{"formula": "Cu2CoSiO4", "sg": "Pmn21", "xc": "PBE+U", "lattice constant a [Å]": 6.349, "lattice constant b [Å]": 5.655, "lattice constant c [Å]": 5.151}
{"formula": "GeO2Zn", "sg": "Cmc21", "case": "4.5 GPa", "xc": "GW (G₀W₀@PBE)", "calculated band gap [eV]": 2.3}
{"formula": "tantalum niobium phosphide (TaNb3P4)", "sg": "C2/m", "xc": "PET-OMat-S (machine-learned potential)", "shear modulus (Hill average) [GPa]": 56.99, "Young's modulus (Hill average) [GPa]": 153.4, "Poisson's ratio (Hill average)": 0.346, "longitudinal speed of sound in a polycrystal [km/s]": 5.743, "transverse speed of sound in a polycrystal [km/s]": 2.789, "elastic Debye temperature [K]": 366.3}
{"formula": "CdI2", "case": "sheet", "xc": "PBEsol", "mean electron mass [m_e]": 0.45}